{"compound": "Au2PoS", "space_group": "Cm", "method": "HSE06 hybrid DFT", "calculated fundamental gap including spin–orbit effects [eV]": 0.00}